compound & space group & case & theory & result \\
\hline
Mo1 Sn1 Ti2(100) surface & P4/mmm & outermost layer a half layer of Ti, subsurface MoSn & r²SCAN & isotropic part of the surface stress tensor (positive for tension) 1.6 N/m \\
β-silicon triboride(011) surface & - & outermost layer 2 B, subsurface SiB$_{3}$ & r²SCAN & isotropic part of the surface stress tensor (positive for tension) 0.0 N/m \\
CaRe$_{3}$(OH)$_{3}$S$_{4}$·3H$_{2}$O & P-3 & - & HSE06 & calculated single-layer band gap 3.51 eV \\
Fe1 Nb4 S8(10-10) surface & P6$_{3}$/mmc & outermost layer a half layer of Nb, subsurface 2 S, 2 S, FeNb$_{2}$, 2 S, 2 S, 2 Nb and 2 S & r²SCAN & work function 4.2 eV \\